Simulation summary

Calculations on the reaction O-H* + HfCp2Me2 → O-Hf(C5H5)Me2* + CpH (HfCp2Me2 = bis(cyclopentadienyl)dimethylhafnium) at a full inhibitor layer of acetic acid (bound by AcOH + OH* → C2H3O2* + H2O; 6.7 per nm²), less one molecule per cell, on amorphous HfO2 with 6.7×10¹⁴ OH/cm² (1.19 nm² slab cell, gas phase at 10 Pa) with transition-state theory on HSE06-D3(BJ)//r2SCAN+rVV10 (remark: not checked against measurements; a surface atom is drawn up, over an unknown barrier; from a constrained structure, not a true saddle; one patch of a glass that a learned potential made; with estimated vibrations) yield a log10 of the net rate per site in s⁻¹ at 150 °C, ignoring competing reactions of -27.1, a log10 of the net rate per site in s⁻¹ at 250 °C, ignoring competing reactions of -22.4 and a log10 of the net rate per site in s⁻¹ at 350 °C, ignoring competing reactions of -19.2.